{"formula": "second transition state in the aqueous oxidation of the Si-H bond of Si(GeH3)3-H (a cluster model of SiGe) by ClO⁻", "case": "3 further explicit waters, etchant at 1 mol/L, multistep oxidation; at this point: H-O forms, Si-H breaks and O-Cl breaks", "xc": "B3LYP-D4/C-PCM", "Si–H(leaving group) distance [Å]": 1.557, "magnitude of the unstable-mode frequency [1/cm]": 423}
{"formula": "transition state of the gas-phase oxidative addition Ir(Me-amd)(CO)2 + SiH2Cl2 → IrH(Me-amd)(SiHCl2)(CO)2", "case": "singlet path; Me-amd: N,N'-dimethylacetamidinate", "xc": "ωB97X-D3(BJ)", "Si-H distance (breaking bond) [Å]": 1.54, "Mayer bond order (MBO) of the Si–H bond being broken": 0.78, "incipient Ir–Si bond distance [Å]": 2.55, "Mayer bond order of the forming Ir-Si bond": 0.45, "incipient Ir–H bond distance [Å]": 2.00, "Mayer bond order of the forming Ir-H bond": 0.15}
{"formula": "first transition state in the aqueous cleavage of the Si-H bond of Si(OH)-H on an edge of a ten-atom cage cut from silicon and capped with H, as on a (100) face (a cluster model of silicon) by HF with H3O⁺", "case": "3 further explicit waters, etchant at 1 mol/L, its parts already together, associative path; at this point: Si-F forms and H transfer", "xc": "B3LYP-D4/C-PCM", "Si–H(leaving group) distance [Å]": 1.475, "magnitude of the unstable-mode frequency [1/cm]": 174, "Si···F distance for the bond being formed [Å]": 2.291, "entering group–reaction centre–leaving group angle [°]": 78}
{"formula": "protonolysis reaction SiH2Br2(g) + H2(g) → SiH3Br(g) + HBr(g)", "xc": "ωB97X-D3(BJ)", "new Si–H bond length in the first product [Å]": 1.48, "MBO(Si–H) for the new bond in the first product": 0.95, "net atomic charge of Si in the first product by Hirshfeld partitioning [e]": 0.31, "distance between the newly bonded H and Br atoms in the second product [Å]": 1.42, "BO_Mayer(H–Br) of the new bond in product 2": 0.99}